Simulation summary

When C-adsorbed bcc W(100), 1 C atom per simulation cell (simulation cell covering 161 Å² of surface) is calculated with PBEsol + Boltzmann transport (remark: the same calculation in r2SCAN missed its lab check; the bare face reconstructs in this cell), the diffuseness 1 - p of electron scattering (share of drift momentum lost, 0 if specular) is 0.667, the added resistivity times thickness per surface of a thick film is 11.54 μΩ cm nm, the diffuse-scattering cross-section per defect is 30.1 Å² and the rise in resistivity times thickness over the clean surface's, scaled to one defect per nm² is 5.20 μΩ cm nm.
We ran PBEsol + Boltzmann transport on L10 TiAl(111) with one adsorbed O atom per cell (111 Å² surface cell) (remark: the same calculation in r2SCAN missed its lab check on pure metals) and found that its diffuseness 1 - p of electron scattering (share of drift momentum lost, 0 if specular) is 0.884, its added resistivity times thickness per surface of a thick film (averaged over current directions) is 15.70 μΩ cm nm, its added resistivity times thickness per surface of a thick film (current along [1-10]) is 12.67 μΩ cm nm, its added resistivity times thickness per surface of a thick film (current along [11-2]) is 18.74 μΩ cm nm, its diffuse-scattering cross-section per defect is 4.4 Å² and its rise in resistivity times thickness over the clean surface's, scaled to one defect per nm² is 0.78 μΩ cm nm.
We ran r2SCAN + Boltzmann transport on fcc Cu(111) roughened by a two-layer-high mound of about one monolayer of its own atoms (simulation cell covering 89 Å² of surface) (remark: this method missed its lab check) and found that its diffuseness 1 - p of electron scattering (share of drift momentum lost, 0 if specular) is 0.820 and its added resistivity times thickness per surface of a thick film is 9.56 μΩ cm nm.
We ran PBEsol + Boltzmann transport on clean, flat Si-terminated C40-TaSi₂(101̄1) surface (cut with its top layer 0.50 Å above the next (Si/Ta) layer, primitive surface cell) (remark: the same calculation in r2SCAN missed its lab check on pure metals) and found that its diffuseness 1 - p of electron scattering (share of drift momentum lost, 0 if specular) is 0.583, its added resistivity times thickness per surface of a thick film (averaged over current directions) is 23.08 μΩ cm nm, its added resistivity times thickness per surface of a thick film (current along [1-210]) is 16.27 μΩ cm nm, its added resistivity times thickness per surface of a thick film (current along [10-1-2]) is 29.83 μΩ cm nm, its diffuseness 1 - p of electron scattering (share of drift momentum lost, 0 if specular) (before relaxation) is 0.575 and its added resistivity times thickness per surface of a thick film (if it were fully diffuse) is 39.60 μΩ cm nm.
When bcc W(110) with a thin SiC capping layer made by melt-quenching (layer loading 44 atoms per square nanometre, mean of 2 model structures, 114 Å² cell in plane) is calculated with PBEsol + Boltzmann transport (remark: the same calculation in r2SCAN missed its lab check; a learned potential made the layer), the diffuseness 1 - p of electron scattering (share of drift momentum lost, 0 if specular) is 0.694, the added resistivity times thickness per surface of a thick film (averaged over current directions) is 9.32 μΩ cm nm, the added resistivity times thickness per surface of a thick film (current along [001]) is 11.47 μΩ cm nm and the added resistivity times thickness per surface of a thick film (current along [1-10]) is 7.16 μΩ cm nm.
We ran LAK + Boltzmann transport on clean, flat fcc Rh(100) surface (p(1×1) cell) (remark: the same calculation in r2SCAN missed its lab check) and found that its diffuseness 1 - p of electron scattering (share of drift momentum lost, 0 if specular) is 0.456, its added resistivity times thickness per surface of a thick film is 3.01 μΩ cm nm, its diffuseness 1 - p of electron scattering (share of drift momentum lost, 0 if specular) (before relaxation) is 0.468 and its added resistivity times thickness per surface of a thick film (if it were fully diffuse) is 6.60 μΩ cm nm.
When MnP-type PtSi(010) with one adsorbed F atom per cell (134 Å² surface cell) is calculated with LAK + Boltzmann transport (remark: the same calculation in r2SCAN missed its lab check on pure metals), the diffuseness 1 - p of electron scattering (share of drift momentum lost, 0 if specular) is 0.544, the added resistivity times thickness per surface of a thick film (averaged over current directions) is 15.58 μΩ cm nm, the added resistivity times thickness per surface of a thick film (current along [100]) is 16.66 μΩ cm nm, the added resistivity times thickness per surface of a thick film (current along [001]) is 14.51 μΩ cm nm, the diffuse-scattering cross-section per defect is 30.1 Å² and the rise in resistivity times thickness over the clean surface's, scaled to one defect per nm² is 8.62 μΩ cm nm.
We ran PBEsol + Boltzmann transport on D022 Al3Hf(112) under a thin melt-quenched SiO2 layer (layer of 39 atoms per nm², mean of 2 samples, 116 Å² surface cell) (remark: the same calculation in r2SCAN missed its lab check on pure metals; a learned potential made the layer) and found that its diffuseness 1 - p of electron scattering (share of drift momentum lost, 0 if specular) is 0.891, its added resistivity times thickness per surface of a thick film (averaged over current directions) is 23.55 μΩ cm nm, its added resistivity times thickness per surface of a thick film (current along [11-1]) is 27.84 μΩ cm nm and its added resistivity times thickness per surface of a thick film (current along [1-10]) is 19.24 μΩ cm nm.
When Si-terminated C40 NbSi2(10-11) with a flat, clean surface (cut with its top layer 0.67 Å above the next (Si) layer, primitive surface cell) is calculated with r2SCAN + Boltzmann transport (remark: this method missed its lab check on pure metals), the diffuseness 1 - p of electron scattering (share of drift momentum lost, 0 if specular) is 0.553, the added resistivity times thickness per surface of a thick film (averaged over current directions) is 22.45 μΩ cm nm, the added resistivity times thickness per surface of a thick film (current along [1-210]) is 16.26 μΩ cm nm, the added resistivity times thickness per surface of a thick film (current along [10-1-2]) is 28.81 μΩ cm nm, the diffuseness 1 - p of electron scattering (share of drift momentum lost, 0 if specular) (before relaxation) is 0.507 and the added resistivity times thickness per surface of a thick film (if it were fully diffuse) is 40.60 μΩ cm nm.
We ran LAK + Boltzmann transport on CsCl-type RhAl(110) with one surface Rh vacancy per cell (simulation cell covering 100 Å² of surface) (remark: the same calculation in r2SCAN missed its lab check on pure metals; a wider cell would probably scatter more) and found that its diffuseness 1 - p of electron scattering (share of drift momentum lost, 0 if specular) is 0.249, its added resistivity times thickness per surface of a thick film (averaged over current directions) is 7.29 μΩ cm nm, its added resistivity times thickness per surface of a thick film (current along [001]) is 6.54 μΩ cm nm, its added resistivity times thickness per surface of a thick film (current along [1-10]) is 8.31 μΩ cm nm, its diffuse-scattering cross-section per defect is 15.0 Å² and its rise in resistivity times thickness over the clean surface's, scaled to one defect per nm² is 4.39 μΩ cm nm.
When TiN/Al(100) interface with fcc Al and a thin melt-quenched TiN layer (layer loading 44 atoms per square nanometre, mean of 2 model structures, 128 Å² cell in plane) is calculated with LAK + Boltzmann transport (remark: the same calculation in r2SCAN missed its lab check; a learned potential made the layer; so thin a layer can crystallize, which makes the result depend on the cell), the diffuseness 1 - p of electron scattering (share of drift momentum lost, 0 if specular) is 0.886 and the added resistivity times thickness per surface of a thick film is 10.26 μΩ cm nm.
When fcc Al(111) with one surface Al vacancy per cell (simulation cell covering 111 Å² of surface) is calculated with r2SCAN + Boltzmann transport (remark: this method missed its lab check), the diffuseness 1 - p of electron scattering (share of drift momentum lost, 0 if specular) is 0.629, the added resistivity times thickness per surface of a thick film is 5.96 μΩ cm nm, the diffuse-scattering cross-section per defect is 16.9 Å² and the rise in resistivity times thickness over the clean surface's, scaled to one defect per nm² is 1.60 μΩ cm nm.
When CrB-type YSi(010), Y termination, smooth bare surface (slab cut with (Si) as the second layer, 0.68 Å beneath the top one, primitive surface mesh) is calculated with LAK + Boltzmann transport (remark: the same calculation in r2SCAN missed its lab check on pure metals), the diffuseness 1 - p of electron scattering (share of drift momentum lost, 0 if specular) is 0.065, the added resistivity times thickness per surface of a thick film (averaged over current directions) is 3.55 μΩ cm nm, the added resistivity times thickness per surface of a thick film (current along [001]) is 1.51 μΩ cm nm, the added resistivity times thickness per surface of a thick film (current along [100]) is 5.61 μΩ cm nm, the diffuseness 1 - p of electron scattering (share of drift momentum lost, 0 if specular) (before relaxation) is 0.066 and the added resistivity times thickness per surface of a thick film (if it were fully diffuse) is 54.80 μΩ cm nm.
When RhSi(010) (MnP structure type) with a single H atom adsorbed per surface supercell (simulation cell covering 142 Å² of surface) is calculated with PBEsol + Boltzmann transport (remark: the same calculation in r2SCAN missed its lab check on pure metals), the diffuseness 1 - p of electron scattering (share of drift momentum lost, 0 if specular) is 0.776, the added resistivity times thickness per surface of a thick film (averaged over current directions) is 148.77 μΩ cm nm, the added resistivity times thickness per surface of a thick film (current along [100]) is 246.25 μΩ cm nm, the added resistivity times thickness per surface of a thick film (current along [001]) is 51.29 μΩ cm nm, the diffuse-scattering cross-section per defect is 6.1 Å² and the rise in resistivity times thickness over the clean surface's, scaled to one defect per nm² is 11.75 μΩ cm nm.
We ran LAK + Boltzmann transport on P-3m1 Pt2Al3(01-12) with a flat, clean surface (151 Å² surface cell) (remark: the same calculation in r2SCAN missed its lab check on pure metals) and found that its diffuseness 1 - p of electron scattering (share of drift momentum lost, 0 if specular) is 0.524, its added resistivity times thickness per surface of a thick film (averaged over current directions) is 15.28 μΩ cm nm, its added resistivity times thickness per surface of a thick film (current along [2-1-10]) is 2.64 μΩ cm nm, its added resistivity times thickness per surface of a thick film (current along [01-1-1]) is 28.04 μΩ cm nm, its diffuseness 1 - p of electron scattering (share of drift momentum lost, 0 if specular) (before relaxation) is 0.512 and its added resistivity times thickness per surface of a thick film (if it were fully diffuse) is 29.14 μΩ cm nm.
We ran r2SCAN + Boltzmann transport on AlN/Cu(111) interface with fcc Cu and a thin melt-quenched AlN layer (layer loading 43 atoms per square nanometre, mean of 2 model structures, 89 Å² cell in plane) (remark: this method missed its lab check; a learned potential made the layer; a lower electronic state was found but not used) and found that its diffuseness 1 - p of electron scattering (share of drift momentum lost, 0 if specular) is 0.602 and its added resistivity times thickness per surface of a thick film is 7.02 μΩ cm nm.
We ran LAK + Boltzmann transport on fcc Cu(111) capped with a thin melt-quenched Ru layer (layer loading 30 atoms per square nanometre, mean of 2 model structures, 89 Å² cell in plane) (remark: the same calculation in r2SCAN missed its lab check; a learned potential made the layer; so thin a layer can crystallize, which makes the result depend on the cell) and found that its diffuseness 1 - p of electron scattering (share of drift momentum lost, 0 if specular) is 0.696 and its added resistivity times thickness per surface of a thick film is 8.17 μΩ cm nm.
We ran r2SCAN + Boltzmann transport on I4/mmm Pt2Si(112) with one adsorbed C atom per cell (137 Å² surface cell) (remark: this method missed its lab check on pure metals) and found that its diffuseness 1 - p of electron scattering (share of drift momentum lost, 0 if specular) is 0.838, its added resistivity times thickness per surface of a thick film (averaged over current directions) is 25.12 μΩ cm nm, its added resistivity times thickness per surface of a thick film (current along [11-1]) is 20.45 μΩ cm nm, its added resistivity times thickness per surface of a thick film (current along [1-10]) is 29.79 μΩ cm nm, its diffuse-scattering cross-section per defect is 6.7 Å² and its rise in resistivity times thickness over the clean surface's, scaled to one defect per nm² is 2.01 μΩ cm nm.
When H/RuAl(110), CsCl-type substrate, H coverage of 8.0 atoms/nm² after random deposition and anneal (average of 2 samples, 101 Å² surface supercell) is calculated with PBEsol + Boltzmann transport (remark: the same calculation in r2SCAN missed its lab check on pure metals), the diffuseness 1 - p of electron scattering (share of drift momentum lost, 0 if specular) is 0.558, the added resistivity times thickness per surface of a thick film (averaged over current directions) is 6.06 μΩ cm nm, the added resistivity times thickness per surface of a thick film (current along [001]) is 2.31 μΩ cm nm and the added resistivity times thickness per surface of a thick film (current along [1-10]) is 9.83 μΩ cm nm.
When bcc Mo(110) roughened by 0.75 monolayer of its own atoms on random lattice sites (mean of 2 samples, 112 Å² surface cell) is calculated with PBEsol + Boltzmann transport (remark: the same calculation in r2SCAN missed its lab check), the diffuseness 1 - p of electron scattering (share of drift momentum lost, 0 if specular) is 0.692, the added resistivity times thickness per surface of a thick film (averaged over current directions) is 7.10 μΩ cm nm, the added resistivity times thickness per surface of a thick film (current along [001]) is 8.22 μΩ cm nm and the added resistivity times thickness per surface of a thick film (current along [1-10]) is 5.97 μΩ cm nm.
We ran r2SCAN + Boltzmann transport on Al-terminated D513 Ni2Al3(0001) with a flat, clean surface (slab cut with (Ni) as the second layer, 1.00 Å beneath the top one, primitive surface mesh) (remark: this method missed its lab check on pure metals) and found that its diffuseness 1 - p of electron scattering (share of drift momentum lost, 0 if specular) is 0.076, its added resistivity times thickness per surface of a thick film is 1.39 μΩ cm nm, its diffuseness 1 - p of electron scattering (share of drift momentum lost, 0 if specular) (before relaxation) is 0.077 and its added resistivity times thickness per surface of a thick film (if it were fully diffuse) is 18.36 μΩ cm nm.
When bcc Mo(211) under a thin melt-quenched Ta layer (layer of 25 atoms per nm², mean of 2 samples, 146 Å² surface cell) is calculated with PBEsol + Boltzmann transport (remark: the same calculation in r2SCAN missed its lab check; a learned potential made the layer; so thin a layer can crystallize, which makes the result depend on the cell), the diffuseness 1 - p of electron scattering (share of drift momentum lost, 0 if specular) is 0.697, the added resistivity times thickness per surface of a thick film (averaged over current directions) is 7.76 μΩ cm nm, the added resistivity times thickness per surface of a thick film (current along [1-1-1]) is 6.36 μΩ cm nm and the added resistivity times thickness per surface of a thick film (current along [01-1]) is 9.16 μΩ cm nm.
When flat, clean (110) facet of CsCl-structured OsSi (p(1×1) cell) is calculated with PBEsol + Boltzmann transport (remark: the same calculation in r2SCAN missed its lab check on pure metals), the diffuseness 1 - p of electron scattering (share of drift momentum lost, 0 if specular) is 0.533, the added resistivity times thickness per surface of a thick film (averaged over current directions) is 16.01 μΩ cm nm, the added resistivity times thickness per surface of a thick film (current along [001]) is 5.09 μΩ cm nm, the added resistivity times thickness per surface of a thick film (current along [1-10]) is 26.87 μΩ cm nm, the diffuseness 1 - p of electron scattering (share of drift momentum lost, 0 if specular) (before relaxation) is 0.587 and the added resistivity times thickness per surface of a thick film (if it were fully diffuse) is 30.04 μΩ cm nm.
When D022 Al3Hf(112) under a thin melt-quenched Al2O3 layer (layer loading 52 atoms per square nanometre, mean of 2 model structures, 116 Å² cell in plane) is calculated with r2SCAN + Boltzmann transport (remark: this method missed its lab check on pure metals; a learned potential made the layer), the diffuseness 1 - p of electron scattering (share of drift momentum lost, 0 if specular) is 0.855, the added resistivity times thickness per surface of a thick film (averaged over current directions) is 22.67 μΩ cm nm, the added resistivity times thickness per surface of a thick film (current along [11-1]) is 26.58 μΩ cm nm and the added resistivity times thickness per surface of a thick film (current along [1-10]) is 18.74 μΩ cm nm.
When D513 Cu2Al3(11-20) roughened by a half-monolayer strip of its own atoms between two straight steps (step-step distance approx. 14.2 Å, in-plane cell area 142 Å²) is calculated with PBEsol + Boltzmann transport (remark: the same calculation in r2SCAN missed its lab check on pure metals), the diffuseness 1 - p of electron scattering (share of drift momentum lost, 0 if specular) is 0.594, the added resistivity times thickness per surface of a thick film (averaged over current directions) is 15.99 μΩ cm nm, the added resistivity times thickness per surface of a thick film (current along [0001], parallel to the steps) is 18.72 μΩ cm nm and the added resistivity times thickness per surface of a thick film (current along [1-100], across the steps) is 13.25 μΩ cm nm.
When SiO₂/Al(100) interface with fcc Al and a thin melt-quenched SiO₂ layer (layer loading 40 atoms per square nanometre, mean of 2 model structures, 128 Å² cell in plane) is calculated with r2SCAN + Boltzmann transport (remark: this method missed its lab check; a learned potential made the layer), the diffuseness 1 - p of electron scattering (share of drift momentum lost, 0 if specular) is 0.748 and the added resistivity times thickness per surface of a thick film is 8.46 μΩ cm nm.
We ran r2SCAN + Boltzmann transport on Al-terminated CsCl-type NiAl(100) with 3.8 Cl atoms per nm², deposited at random and annealed (average of 2 samples, 131 Å² surface supercell) (remark: this method missed its lab check on pure metals) and found that its diffuseness 1 - p of electron scattering (share of drift momentum lost, 0 if specular) is 0.291 and its added resistivity times thickness per surface of a thick film is 3.31 μΩ cm nm.
We ran r2SCAN + Boltzmann transport on D022 Al3Ti(112) with a flat, clean surface (110 Å² surface cell) (remark: this method missed its lab check on pure metals) and found that its diffuseness 1 - p of electron scattering (share of drift momentum lost, 0 if specular) is 0.688, its added resistivity times thickness per surface of a thick film (averaged over current directions) is 17.37 μΩ cm nm, its added resistivity times thickness per surface of a thick film (current along [11-1]) is 18.29 μΩ cm nm, its added resistivity times thickness per surface of a thick film (current along [1-10]) is 16.45 μΩ cm nm, its diffuseness 1 - p of electron scattering (share of drift momentum lost, 0 if specular) (before relaxation) is 0.675 and its added resistivity times thickness per surface of a thick film (if it were fully diffuse) is 25.25 μΩ cm nm.
We ran r2SCAN + Boltzmann transport on fluorite AuAl2(110) with 7.8 O atoms per nm², deposited at random and annealed (mean of 2 samples, 153 Å² surface cell) (remark: this method missed its lab check on pure metals; the bare face reconstructs in this cell) and found that its diffuseness 1 - p of electron scattering (share of drift momentum lost, 0 if specular) is 0.865, its added resistivity times thickness per surface of a thick film (averaged over current directions) is 15.37 μΩ cm nm, its added resistivity times thickness per surface of a thick film (current along [1-10]) is 15.57 μΩ cm nm and its added resistivity times thickness per surface of a thick film (current along [001]) is 15.17 μΩ cm nm.
When Ta-terminated CuAl2-type Ta2Si(101) with a flat, clean surface (cut with its top layer 0.34 Å above the next (Si) layer, primitive surface cell) is calculated with r2SCAN + Boltzmann transport (remark: this method missed its lab check on pure metals), the diffuseness 1 - p of electron scattering (share of drift momentum lost, 0 if specular) is 0.798, the added resistivity times thickness per surface of a thick film (averaged over current directions) is 25.90 μΩ cm nm, the added resistivity times thickness per surface of a thick film (current along [010]) is 26.28 μΩ cm nm, the added resistivity times thickness per surface of a thick film (current along [10-1]) is 25.52 μΩ cm nm, the diffuseness 1 - p of electron scattering (share of drift momentum lost, 0 if specular) (before relaxation) is 0.820 and the added resistivity times thickness per surface of a thick film (if it were fully diffuse) is 32.45 μΩ cm nm.
When hcp Ru(10-10) with 7.6 N atoms per nm², deposited at random and annealed (mean of 2 samples, cut with its top layer 0.78 Å above the next, 92 Å² surface cell) is calculated with r2SCAN + Boltzmann transport (remark: this method missed its lab check), the diffuseness 1 - p of electron scattering (share of drift momentum lost, 0 if specular) is 0.741, the added resistivity times thickness per surface of a thick film (averaged over current directions) is 5.01 μΩ cm nm, the added resistivity times thickness per surface of a thick film (current along [1-210]) is 6.59 μΩ cm nm and the added resistivity times thickness per surface of a thick film (current along [0001]) is 3.44 μΩ cm nm.
We ran PBEsol + Boltzmann transport on hcp Ru(0001) under a graphene monolayer (simulation cell covering 101 Å² of surface) (remark: the same calculation in r2SCAN missed its lab check) and found that its diffuseness 1 - p of electron scattering (share of drift momentum lost, 0 if specular) is 0.335 and its added resistivity times thickness per surface of a thick film is 2.41 μΩ cm nm.